Calculated properties

| formula | case | functional | remark | result |
|---|---|---|---|---|
| Si-N cleavage by F⁻(aq) + NH₄⁺(aq) in Si(NH₂)₂(OH)-NHSiH₃ (SiN cluster model) | 3 additional explicit water molecules, 1 M preassociated etchant, alternative associative pathway, not the lowest path found | PBE0-D3(BJ)/SMD//B3LYP-D4 | this method missed its lab check; ωB97M-V's Si-N barriers are far below those from measured etch rates | Gibbs energy barrier at 25 °C (largest rise from the reactants or any minimum reached first) 47.9 kJ/mol |
| the aqueous cleavage of the Si-N bond of Si(NH2)2(OH)-N(SiH3)2 (a cluster model of silicon nitride) by HF | 3 further explicit waters, etchant at 1 mol/L, an alternative to the lowest path found, associative path | ωB97M-V/C-PCM//B3LYP-D4 | this method missed its lab check; ωB97M-V's Si-N barriers are far below those from measured etch rates | Gibbs energy barrier at 25 °C (largest rise from the reactants or any minimum reached first) 89.2 kJ/mol |
| aqueous cleavage of the Ge-Ge bond of GeH2(GeH3)-GeH3 (a cluster model of germanium) by HF with HCl | 3 more waters included explicitly, 1 mol dm⁻³ etchant with its components already associated, proceeds directly with no adduct | ωB97M-V/SMD//B3LYP-D4 | this method missed its lab check; ωB97M-V's barriers for Ge and SiGe are far above those from measured etch rates | Gibbs energy barrier at 25 °C (largest rise from the reactants or any minimum reached first) 162.7 kJ/mol; log10 of the Eyring rate per bond in s⁻¹ (25 °C, 1 mol/L of preassociated etchant) -15.7 |
| the aqueous oxidation of the Si-Ge bond of Si(OH)3-GeH3 (a cluster model of SiGe) by peracetic acid | 3 further explicit waters, etchant at 1 mol/L, multistep oxidation | r2SCAN-D4/SMD//B3LYP-D4 | this method missed its lab check; ωB97M-V's barriers for Ge and SiGe are far above those from measured etch rates | Gibbs energy barrier at 25 °C (largest rise from the reactants or any minimum reached first) 70.3 kJ/mol; log10 of the Eyring rate per bond in s⁻¹ (25 °C, 1 mol/L of etchant) 0.5 |